DFT results

Calculations on rhombohedral BaLaTe2 (space group R-3m, No. 166) (-1% biaxial strain in the (0001) plane) with SevenNet-0 (machine-learned potential) yield a volume of 39.1 Å³ per atom.